Calculated properties

Formula, Space group, Case, Theory, Remark, Result
hexagonal Sn3Au2Sc3, P-62m, -, PET-OMat-S (machine-learned potential), -, C44 47.19 GPa; Poisson's ratio (Voigt–Reuss–Hill average) 0.297; polycrystalline longitudinal sound velocity 3.969 km s⁻¹; isotropic aggregate V_S 2.132 km s⁻¹; Debye temperature derived from elastic moduli 254.0 K
GaB3As3Sb, P3m1, -, SCAN, -, mean atomic volume 16.9 A^3/atom
monoclinic In2Ba3As2P2, C2, -, DFT-PBEsol, -, polycrystalline longitudinal sound velocity 3.653 km s⁻¹; isotropic aggregate V_S 1.997 km s⁻¹; Debye temperature derived from elastic moduli 212.6 K
orthorhombic Ag4Au, Immm, -, EAM (force field), -, lowest q = 0 optical phonon frequency ν_opt (minus sign if imaginary) 51.96 cm⁻¹
rhombohedral PbAlP, R3m, -, DFT-r2SCAN, -, mean atomic volume 25.8 A^3/atom
Mg2Zn3Te5, I-4m2, -0.75% uniaxial strain along [110], DFT-r2SCAN, -, mean transverse strain ε_trans 0.279 %
trigonal WSSe, P-3m1, -0.8% biaxial strain in the (0001) plane, DFT (LDA), -, mean atomic volume 18.2 A^3/atom
orthorhombic Pd5Ta, Cmmm, +1.6% biaxial strain in the (010) plane, DFT-PBEsol, without LO-TO splitting, highest-frequency Γ mode without LO–TO splitting 213 cm⁻¹
tetragonal PrSeF, P4/nmm, -, DFT-PBEsol, -, bulk modulus B 88 GPa
hexagonal Y2CSe, P6_3/mmc, -, r²SCAN+D3(BJ)-ATM+SOC, -, heat of formation -1.47 eV atom⁻¹
tetragonal CdCsAs, P4/nmm, -, PET-MAD-S 1.6 (machine-learned potential), without LO-TO splitting, highest-frequency Γ mode without LO–TO splitting 163 cm⁻¹
orthorhombic ordered Si0.5Sn0.5, Fmmm, -0.8% biaxial strain in the (010) plane, TM, -, mean atomic volume 27.7 A^3/atom
monoclinic ScLuNa2SeS3, Pm, -, DFT-PBEsol, -, ε(0) 15.2
orthorhombic In3Ir3ZrHf2Mg3, Imm2, -, DFT-HSE06, -, D_calc 11.29 g/cm^3; nearest-neighbor distance averaged over all atoms 2.836 angstrom; a-axis lattice constant 4.642 angstrom; lattice parameter b 13.93 angstrom; cell parameter along the c axis 6.565 angstrom; average distance between Zr and its 8 nearest neighbours 2.850 angstrom
Zr2RuSi2, Immm, +1% uniaxial strain along [001], DFT-HSE06, -, lowest q = 0 optical phonon frequency ν_opt (minus sign if imaginary) 147.3 cm⁻¹
tetragonal SnInAgS4, I-4, -, TASK, -, CBM effective mass 0.32 m_e
monoclinic SnCdSiO5, C2/c, -2.4% uniaxial strain along [001], DFT-r2SCAN, -, a-axis lattice constant 6.714 angstrom; lattice parameter b 8.777 angstrom; cell parameter along the c axis 7.096 angstrom; D_calc 5.878 g/cm^3; nearest-neighbor distance averaged over all atoms 1.780 angstrom; longest Cd–neighbour distance in the first coordination sphere 2.447 angstrom
TaTiPd2Cu2Al2, P-4m2, -, DFT-PBEsol, -, resistivity ρ at 300 K 37.3 uOhm cm
cubic Fe2LaSrO6, Fm-3m, -, DFT-PBEsol, -, net magnetization 0.63 μB/atom
Hf6CNO, P312, -, DFT-PBEsol, -, density of states within about 0.4 eV of the Fermi energy 0.680 states/eV per atom; G_Hill 102.0 GPa; VRH Young's modulus 258.0 GPa; ω_max(Γ) of the simulation cell 614.7 cm⁻¹; ΔE_mix vs. P-31m Hf6N2O and P-31m Hf6C2O -2.066 meV/atom; Poisson's ratio (Voigt–Reuss–Hill average) 0.265
CdSiP2 chalcopyrite, -, +1% uniaxial strain along [100], N12, -, mean atomic volume 20.6 A^3/atom
trigonal PtHfS4, P-3m1, +1% biaxial strain in the (0001) plane, rVV10, -, calculated lowest direct band-gap energy E_dir 1.227 eV
half-Heusler BiFeNb, -, -, DFT-PBEsol, -, C44 43.81 GPa; Poisson's ratio (Voigt–Reuss–Hill average) 0.332; polycrystalline longitudinal sound velocity 4.741 km s⁻¹; isotropic aggregate V_S 2.380 km s⁻¹; Debye temperature derived from elastic moduli 302.9 K
tetragonal ordered Cs0.5Na0.5LiSe, P4mm, -, DFT-HSE06, -, calculated lowest direct band-gap energy E_dir 2.911 eV